DFT results

* Sb4SeS (Pc): rVV10 (remark: doubtful: it includes the strain energy of another functional's geometry) formation energy 0.0 eV/atom
* HgZnGaAs2 (P2/m): PET-MAD-S 1.6 (machine-learned potential) formation energy 0.1 eV/atom
* MoW2S9 (Cmmm): r²SCAN formation energy -0.1 eV/atom
* Ca7MnRh2O12 (R32): PBE+U formation energy -2.7 eV/atom
* Co3Pt2Ni3 (P4mm): GGA-PBE formation energy -0.1 eV/atom
* tantalum nitride (P-62m): GGA-PBEsol formation energy -1.3 eV/atom; vs experiment: TaN (phase not stated): formation enthalpy -252 kJ/mol (298 K)
* PtCoNi2Si4 (Pm): GGA-PBEsol formation energy -0.6 eV/atom
* In4Ga2SbAs5 (C2): PBE+D3(BJ) formation energy -0.2 eV/atom
* NbAg (Cmmm): MACE-MPA-0 (machine-learned potential) (remark: doubtful: it relaxed to a cell whose proportions differ from the given one's by over 8%) formation energy 0.2 eV/atom
* VTaO4 (P-4m2): GGA-PBE formation energy -2.4 eV/atom
* ZnSn2O3, two-dimensional (2D) nanosheet: MACE-MPA-0 (machine-learned potential) formation energy -1.3 eV/atom
* Sc3GaN4 (P2_1/m): GGA-PBEsol formation energy -1.6 eV/atom
* Ni5ZnO8 (F-43m): PBE+U formation energy -1.1 eV/atom
* MnCr2CGe (I4/mcm): GGA-PBE formation energy 0.0 eV/atom
* SiGe (P6_3/mmc): GGA-PBE formation energy 0.3 eV/atom
* bismuth antimonate (Cmmm): WC (remark: doubtful: it includes the strain energy of another functional's geometry) formation energy -1.3 eV/atom
* HfZrTi2Si4 (Pmmm): PW91 (remark: doubtful: it includes the strain energy of another functional's geometry) formation energy -0.5 eV/atom
* In2GaSb3 (Imm2): PET-OMat-S (machine-learned potential) formation energy -0.1 eV/atom
* ErFeC4 (I4/mmm): GGA-PBE formation energy 0.6 eV/atom
* CrVTe4 (P-6m2): rev-vdW-DF2 formation energy -0.2 eV/atom
* HfZrSiO6 (P3m1): GGA-PBEsol formation energy -2.9 eV/atom
* GdRu2Pb2 (I4/mmm): r²SCAN formation energy 0.1 eV/atom
* BaScGeH (P-6m2): r²SCAN formation energy -0.7 eV/atom
* Ir2GeSi (P21/m): GGA-PBEsol formation energy -0.5 eV/atom
* Tl2SnSe3 (P-1): GGA-PBEsol formation energy -0.3 eV/atom
* RuCoNiSi6 (P3m1): r²SCAN (remark: doubtful: it includes the strain energy of another functional's geometry) formation energy -0.4 eV/atom
* Ta3Zr2N5 (R-3m): GGA-PBE formation energy -1.2 eV/atom
* HoNi6In6 (P6/mmm): GGA-PBE formation energy -0.2 eV/atom
* Mg2In3As3 (P4mm): MACE-MPA-0 (machine-learned potential) formation energy 0.0 eV/atom
* SnHg3S4 (P4/mmm): r2SCAN+rVV10 (remark: doubtful: it includes the strain energy of another functional's geometry) formation energy -0.2 eV/atom
* CdPtInPb (F-43m): PET-OMat-S (machine-learned potential) formation energy 0.0 eV/atom
* Ba3Y2S6 (I4/mmm): GGA-PBE formation energy -2.1 eV/atom